DFT results

compound; space group; system; theory; remark; average of the two in-plane principal stresses (tension taken as positive) [GPa]
silicon(IV) oxide; Cc; (010) in-plane biaxial strain of +0.8%; BKS (force field); doubtful: it relaxed to a cell whose proportions differ from the given one's by over 8%; 1.221
Y3Rh2Ag; P4/mmm; +1.5% biaxial strain in the (001) plane, other dimensions held; HSE; -; 2.961